Simulation summary

Compound	Symmetry	System	Functional	D_calc [g/cm^3]	Cohesive energy per atom [eV/atom]	Density of states at the Fermi level [per eV per atom]
Ti48PS24	P2/m	no spin	r2SCAN	4.82	5.30	0.59